1. Co3NiGa2 (P-3m1), on the lattice of Rh3NiGa2: BEEF-vdW N(E) within ~0.2 eV of EF 1.118 states/eV per atom, spin polarization P close to the Fermi level -52.17 %, largest local spin magnetic moment μ_spin 1.205 μB